First-principles data

formula  case  theory  remark  binding energy E_b of the zinc 2p3/2 level with respect to the vacuum level of the surface without adsorbates (calibrated to one measured line) [eV]
fluorinated w-ZnO(10-10), 11.9 F nm⁻²  surface Zn atom (bonded to 2 O and F, and to F of the adsorbate; 2.7 Å below the adsorbate-free surface's top heavy atom) beside reacted WF6 (split into F5W (on O and Zn) and F (on Zn)), θ = 0.75 nm⁻²  HSE06 ΔSCF on r2SCAN+rVV10 geometries  its lab check passed, but had no case like this; the surface is metastable, as it has a lower form; its calibration, in a metal, may not carry over; other products may be lower  1028.91